Calculated properties

a single Sn adatom on Si(111), with one F on each top Si atom; r2SCAN+rVV10 (remark: a lower site may have been missed; an idealized termination); nearest-neighbor F distance at the saddle point of the minimum-barrier hop 2.47 angstrom; height h at the TS of the most favorable hop, above the top atom of the clean surface 0.79 angstrom; size of the adatom's Hirshfeld spin moment at the activated state of the easiest hop 0.07 μ_B